Computed values

When EtOH adsorbed on Ir(111), with a quarter layer of O in fcc hollows (2×2) (coverage 0.98 per nm², intact) is calculated with vdW-DF2, the shortest bond from adsorbate O to surface Ir is 2.40 Å.